hafnium tantalum chromium carbide HfTa2CrC4 (C2/m) by MACE-MPA-0 (machine-learned potential) -> average volume per atom 10.9 A^3/atom
Pb2RuTaO6 (P4/mmm), +2% biaxial strain in the (110) plane by PBEsol+DMFT -> maximum dynamically screened moment of a d shell in the paramagnetic state 0.542 μ_B, maximum short-time (τ = 0) d-shell moment 1.347 μ_B, quasiparticle mass enhancement 1/Z 1.801
Hf8GaN4 (I4/m) by MACE-MPA-0 (machine-learned potential) -> heat of formation -1.21 eV atom⁻¹
Al3Ga5S3Se5 (P3m1), 3 GPa by DFT-LDA -> electron effective mass m* 0.45 m_0
Ga2TaSbO8 (Cmmm), at 6 GPa by r2SCAN meta-GGA -> Debye temperature ΘD from the average sound velocity 600.5 K
scandium selenide ScSe3 (Cmcm), uniaxially strained by -2.4% along [010] by r2SCAN+D3(BJ) -> calculated VBM–CBM gap 0.00 eV
CrMn2Ir (Fm-3m) by WC (remark: doubtful) -> total magnetic moment per atom 1.23 μB per atom
Zr2MnFeIr2Al2 (P-4m2) by rVV10 -> heat of formation -0.61 eV atom⁻¹